Q: What does DFT (r2SCAN) give for a neutral Au-on-Y antisite in YAuIn (P31m) (27 atoms per supercell)?
A: The average DOS within approximately ±0.4 eV of the Fermi level is 0.434 states/eV per atom.

Task: estimate the DFT (r2SCAN) result for LaZrCu (001) (Cmcm) (12.3 Å thick film).
Answer: average DOS within approximately ±0.2 eV of the Fermi level 1.072 states/eV per atom

Q: What does r2SCAN+D4 give for GaB₂P₂Sb (P3m1)?
A: The electron band mass is 0.33 m₀.

Q: What does DFT (r2SCAN) give for Ag₅Cu₄ (P31m)?
A: The average DOS within approximately ±0.4 eV of the Fermi level is 0.247 states/eV per atom.

Q: What does EV93 give for a Cd substitutional on Ta in cubic double perovskite Sr₂AlTaO₆ (site fraction 1/4) (remark: doubtful: the moment doesn't fit the electron count, so bands are partly filled on this k-mesh)?
A: The computed largest gap near E_F is 3.659 eV and the computed E_LUMO − E_HOMO is 0.000 eV.

Task: estimate the vdW-DF-cx result for the (010) surface of ScPdAg (Cmcm) (13.7 Å film).
Answer: surface energy per unit area 2.02 J/m²

Task: estimate the r2SCAN+D3(BJ)-ATM result for Ag₂Cu₇Al₃ (Imm2).
Answer: computed energy gap 0.00 eV

Task: estimate the DFT (r2SCAN) result for PdAuIn₂ (10-10) (P-3m1) (3.6 Å thick film) (remark: doubtful).
Answer: WF 4.10 eV

Task: estimate the DFT (LDA) result for ordered Ta₁.₅Nb₀.₅Mn (110) (P4/mmm) (8.7 Å thick film).
Answer: WF 4.26 eV

Task: estimate the mBEEF result for a neutral U-on-Cd antisite in UCdO₄ (Cmmm) (24 atoms per supercell).
Answer: net μ_spin per cell 4.002 Bohr magnetons and largest atomic spin magnetic moment 1.096 Bohr magnetons

Task: estimate the DFT-PBEsol result for a neutral Si vacancy (4-fold site) in NbNiSi2 (P4/nmm) (32-atom cell).
Answer: average DOS within approximately ±0.4 eV of the Fermi level 0.589 states/eV per atom, net μ_spin per cell 0.000 Bohr magnetons and largest atomic spin magnetic moment 0.000 Bohr magnetons

Task: estimate the PBEsol+DMFT result for Ni₂Ge₃O₈ (110) (C2/m) (4.9 Å thick film).
Answer: largest screened d-shell local moment in the paramagnetic phase 1.905 Bohr magnetons and maximum instantaneous local moment of a d shell 1.933 Bohr magnetons